Simulation summary

formula, space group, system, theory, remark, result
"clean Si(001)-2×1, with its top layer of P", -, "neutral Sn atom on Si's site, periodic cell with a 2.36 nm² cross section", HSE06-D3(BJ)//r2SCAN+rVV10, "its k-points omit Γ, so the gap may be too wide", "calculated gap of the thin slab with its surface states (with Sn in the fourth atomic layer (between the dimer rows)) 1.61 eV; highest occupied level of the slab (with Sn in the fourth atomic layer (between the dimer rows), relative to vacuum) -6.05 eV; lowest unoccupied level of the slab (with Sn in the fourth atomic layer (between the dimer rows), relative to vacuum) -4.44 eV; calculated gap of the thin slab with its surface states (with Sn in the fourth atomic layer (under a dimer row)) 1.62 eV; highest occupied level of the slab (with Sn in the fourth atomic layer (under a dimer row), relative to vacuum) -6.08 eV; lowest unoccupied level of the slab (with Sn in the fourth atomic layer (under a dimer row), relative to vacuum) -4.46 eV"
initially clean Al(111) after adsorption of 4.8 N atoms per nm², -, "reaction 1/2 N2(g) → N(surface), lateral cell area of 0.83 nm²", RPBE//r2SCAN+rVV10, "r2SCAN+rVV10 missed its lab check; a rebuilt layer, which a real surface needn't reach", mean reaction energy (from zero up to this coverage) -0.98 eV; mean reaction energy (from 3.6 per nm² up to this coverage) -0.81 eV
"hydroxylated monoclinic HfO2(-111), with 2.3 terminal OH and 2.3 bridging OH per nm²", -, "band of the bend of OH bonded to two Hf (the higher in wavenumber of 2 such; one mode per cell) at the reacting site after the step O-H* + SiMe3Cl → O-SiMe3* + HCl, 1.3 nm² cell", DFT-PBEsol, not checked against measurements; the product may have lower forms, "infrared intensity (per cell, field normal to the surface) 30 km/mol"
"hydroxylated MgO(111), with 13.1 bridging OH per nm²", -, "band of the O-H stretch of weakly hydrogen-bonded OH bonded to three Mg (one mode per cell) at the reacting site after the step O-H* + MoO2Cl2 → O-MoO2Cl* + HCl, 0.9 nm² cell", rev-vdW-DF2, the product may have lower forms, mean length of the stretching bonds 0.971 Å
H interstitial defect in amorphous InGaZnO4, -, 168-atom model no. 1, r2SCAN + transition-state theory, "a learned potential made the glass; the activation energy is too high, to judge by measurements", "activation energy of the defect's diffusivity (charge +1, 100 to 400 °C) 1.13 eV; log10 of the diffusivity's Arrhenius prefactor in cm²/s (charge +1, 100 to 400 °C) -1.2"
"Si0.5Ge0.5(100)-(2×1), with one H on each dimer atom", -, "surface Ge atom (bonded to H and 2 Ge, and to Sn of the adsorbate; 0.1 Å above the adsorbate-free surface's top heavy atom) beside reacted Sn(NMe2)4 (split into C6H18N3Sn (on Ge) and C2H6N (on Si)), coverage 0.82 per nm²", HSE06 ΔSCF on r2SCAN+rVV10 geometries, "its lab check passed, but had no case like this; one random arrangement of the alloy; a 3p hole stands in for the 3d one; other products may be lower", "core-level Ge 3d5/2 binding energy (from the vacuum level of the adsorbate-free surface, calibrated to one measured line) 33.93 eV; core-level Ge 3d5/2 binding-energy shift (relative to the substrate's own line) 0.25 eV"
amorphous In-Ga-Zn oxide (In:Ga:Zn = 1:1:4), -, "O atom (bonded to 1 In, 1 Ga and 2 Zn; 2.72 Å from the defect) at interstitial H (charge -1; as H on metal; nearest metals Zn at 1.6 Å, Zn at 2.0 Å, Zn at 2.5 Å, Zn at 2.7 Å and Zn at 3.1 Å)", HSE06 on r2SCAN geometries, such values missed their lab check; a learned potential made the glass; usually not the lowest form at this charge, quadrupole coupling C_Q of ¹⁷O -3.11 MHz
gas-phase DI channel e⁻ + CoF2(OH) → 2e⁻ + CoF(OH)⁺ + F, -, -, ωB97M-V//ωB97X-D3(BJ), not checked against measurements, thermochemical threshold energy at 0 K 13.27 eV
arsenic incorporated substitutionally at one site in the highest atomic plane of the stepped iridium (211) surface, -, -, BEEF-vdW on rescaled rev-vdW-DF2 geometries, the same calculation in rev-vdW-DF2 missed its lab check on pure metals, "substitution energy (As taken from gaseous AsH3 minus 3/2 H2, Ir returned to solid Ir) -2.42 eV; segregation energy (from the like site 4.6 Å deep, negative if this site is favored) -3.22 eV"
gaseous Cr(OH)⁻, -, "quintet, anion of: hydroxochromium", PBE0-D3(BJ)//ωB97X-D3(BJ), -, electronic energy of the septet relative to the quintet 0.18 eV
"aqueous conversion of [Cu(OH)(H2O)5]²⁺ (octahedral, triplet) to [Cu(OH)(H2O)4]²⁺ (square pyramidal, triplet)", -, reaction balanced with liquid water, LC-ωPBE-D3(BJ)/SMD//B3LYP-D4 with no outer waters, "not checked against measurements; a ligand is largely a radical, so the oxidation state is only formal", standard Gibbs energy change at 25 °C 7.4 kJ/mol
CH3CH(CH3)NC(CH3)NC(CH)CH3 on the mixed aluminum/nickel-terminated NiAl (110) surface, -, -, rev-vdW-DF2, -, shortest bond from adsorbate C to surface Al 2.00 Å; shortest bond from adsorbate C to surface Ni 2.08 Å; shortest bond from adsorbate N to surface Al 1.97 Å; shortest bond from adsorbate N to surface Ni 2.13 Å; longest C-C bond length within the adsorbate 1.53 Å; longest C-N bond length within the adsorbate 1.48 Å
wurtzite ZnO with 25% Cd on the cation sublattice, -, "σ = 0, single SQS configuration, Zn36Cd12O48", DFT-HSE06, not checked against measurements, electromechanical coupling kt² 8.9 %
diamond cubic silicon, "Fd-3m, no. 227", "Ga-vacancy complex (Ga_Si–V_Si), charge 0, spin 1/2, about Cs symmetry, nucleus: Ga with 3 Si at 2.37 to 2.38 Å, part of the defect, 4.06 Å from the atom with the most spin", PBEsol on HSE06 geometries, "rough, as it's sensitive to the k-mesh; the isotropic part lacks core polarization", isotropic ⁶⁹Ga hyperfine coupling a -3.90 MHz; axial ⁶⁹Ga hyperfine coupling b (A∥ = a + 2b) 4.24 MHz
α-cristobalite SiO2(101) surface with 4.9 Si-H groups per nm², -, "tricarbonyl(trimethylenemethane)ruthenium adsorbed, lateral cell area: 1.63 nm²", transition-state theory on ωB97M-V//r2SCAN+rVV10, not checked against measurements, log10 of the rate constant of molecular desorption in s⁻¹ (150 °C) 12.6
cleavage of the SiF(OH)–F bond in gas-phase SiF2(OH), -, -, CCSD(T)//ωB97X-D3(BJ), not checked against measurements, bond dissociation energy at 0 K 4.51 eV
F⁻ production by DEA to gas-phase TaF2(NH2) with TaF(NH2) as the neutral fragment, -, -, B2GP-PLYP-D3(BJ)//ωB97X-D3(BJ), not checked against measurements; a ground state's spin is unsure; spin-contaminated, thermochemical threshold energy at 0 K 3.26 eV
zinc-blende boron phosphide, -, C at an interstitial site, DD-RSH-CAM, a lower state may be missing; this method missed its lab check, highest stable charge 1 e; lowest stable charge -1 e
gas-phase ion-pair formation e⁻ + HfCpCl2 → HfCl2⁺ + Cp⁻ + e⁻, -, -, CCSD(T)//ωB97X-D3(BJ), not checked against measurements, thermochemical threshold energy at 0 K 10.43 eV
rutile TiO2, -, "(101) film clamped to the lattice of MoO2, space group P1, the ideal rutile cell's axes, single domain at 0 K and fixed strain", DFT (LDA), the same calculation in r2SCAN+rVV10 missed its lab check; undoped rutile TiO2 comes out much too soft, lowest principal static permittivity 82.4; middle principal static permittivity 125; highest principal static permittivity 276
gaseous In(OiPr), -, name: isopropoxoindium, ωB97M-V//ωB97X-D3(BJ), -, O 2p share of the orbital emptied by vertical ionization 51 %; In 5s share of the orbital emptied by vertical ionization 22 %; In 5p share of the orbital emptied by vertical ionization 10 %; C 2p share of the orbital emptied by vertical ionization 8 %; H 1s share of the orbital emptied by vertical ionization 4 %; root-mean-square radius of the orbital emptied by vertical ionization 2.0 Å
free pair of neutral copper and bismuth atoms, -, "unrestricted formalism, lowest electronic state obtained", scalar-relativistic LDA, unlike r2SCAN's, net number of unpaired spins (0.35 Å apart) 4; net number of unpaired spins (1.1 Å apart) 0.00
"near-interface regular oxygen atom, a-SiO2 on a-InGaZnO4, model no. 2", -, "4.2 Å into the amorphous InGaZnO4 from interface 1, total charge +1, reaction: O-H → H on another O, sought towards the channel's middle", DFT-r2SCAN, "one path at one site in one model; an end point may not be fully relaxed; more than one step, with one saddle converged; not checked against measurements", forward barrier 0.40 eV; reverse barrier 1.19 eV
the gas-phase dissociation ReO3(OH) → ReO2(OH) + O, -, -, B2GP-PLYP-D3(BJ)//ωB97X-D3(BJ), not checked against measurements, bond dissociation energy at 0 K 6.09 eV
gaseous Cu(CH3CH(CH2)NC(CH3)NCH(CH3)CH3), -, -, ωB97X-D3(BJ), -, dipole moment 2.92 D
amorphous hydrogenated silicon carbonitride (a-SiCN:H) containing 21 at.% hydrogen (Si46N32C26H28 model), -, "one Ne atom, energetically preferred site in one glass model, centered 2.54 Å from the nearest atom of the unperturbed network, closest approach Ne–H at 2.55 Å, guest at rest", r2SCAN+rVV10, the glass is a bond-switching model, harmonic wavenumber of the guest with the glass held still (highest mode) 60 cm-1; harmonic wavenumber of the guest with the glass held still (2nd highest mode) 40 cm-1; harmonic wavenumber of the guest with the glass held still (3rd highest mode) 30 cm-1
"one Ta atom on suspended single-layer 1T-ZrS2 with a closest-spaced pair of V_S, one per face", -, -, r2SCAN+rVV10, this method missed its lab check; includes a lasting relaxation of the sheet; the empty opening is metastable, energy relative to the free atom (at the transition state for passing through) -4.88 eV; energy relative to bulk Ta (at the transition state for passing through) 3.43 eV; energy relative to an adatom on the pristine sheet (at the transition state for passing through) 0.91 eV
the gas-phase dissociation Ge(tBu)Cl3⁻ → Ge(tBu)Cl2 + Cl⁻, -, -, ωB97M-V//ωB97X-D3(BJ), not checked against measurements, dissociation energy at 0 K 1.64 eV
beta-gallium(III) oxide, "C2/m, no. 12", "Si–H complex (Si_Ga–H_i), net charge 0, at the Ga lattice position having 4 O atoms 1.84 to 1.87 Å away", DFT-r2SCAN, such values missed their lab check, "initial-state O 1s binding-energy shift from the perfect crystal (mean over 2 atoms 1.8 Å from the defect's centre, the lower in value of 2 sorts there) -0.05 eV; initial-state O 1s binding-energy shift from the perfect crystal (one atom 1.8 Å from the defect's centre, the higher in value of 2 sorts there) 0.09 eV; initial-state O 1s binding-energy shift from the perfect crystal (one atom 2.5 Å from the defect's centre) 0.16 eV; initial-state O 1s binding-energy shift from the perfect crystal (one atom 2.7 Å from the defect's centre) -0.12 eV; initial-state O 1s binding-energy shift from the perfect crystal (one atom 2.8 Å from the defect's centre, the lower in value of 2 sorts there) -0.23 eV; initial-state O 1s binding-energy shift from the perfect crystal (one atom 2.8 Å from the defect's centre, the higher in value of 2 sorts there) -0.12 eV"
Cl atom elimination from WH2Cl3 upon gas-phase electron capture to leave the WH2Cl2⁻ anion, -, -, B2GP-PLYP-D3(BJ)//ωB97X-D3(BJ), not checked against measurements; a structure keeps a stray imaginary mode, thermochemical threshold energy at 0 K 1.94 eV
Ru(0001) (clean surface), -, "reaction [C6H6N]* + HfCp2Cl2 → Cl* + [C6H6N]Hf(C5H5)2Cl* (HfCp2Cl2 = dichlorobis(cyclopentadienyl)hafnium) at a full inhibitor layer of aniline (bound by aniline → C6H6N* + ½ H2; 1.9 per nm²), 10 Pa gas pressure, 1.57 nm² cell", transition-state theory on rev-vdW-DF2//r2SCAN+rVV10, not checked against measurements; with estimated vibrations, log10 of the rate constant of the reaction from the adsorbed state in s⁻¹ (250 °C) 9.7
2H-aluminum nitride, -, "Zr-for-Al substitution, zero net charge, N↑ − N↓ = 1", DFT-r2SCAN, -, displacement of Zr from the lattice site 0.23 Å